Simulation summary

Mn substituting for Co at the Σ11 (113)[1-10] symmetric tilt grain boundary in fluorite CoSi2 (1.07 solute atoms per nm²) was studied in LDA + Landauer transport (remark: the same calculation in r2SCAN missed its lab check on pure metals' clean boundaries; the functionals differ widely on the added resistance; what a magnetic solute adds depends strongly on the functional; the functionals differ on the solute's moment; may not be converged), where its RA_↑ equals 3.72 fΩ m² and its specific resistance of the spin-down channel equals 3.71 fΩ m².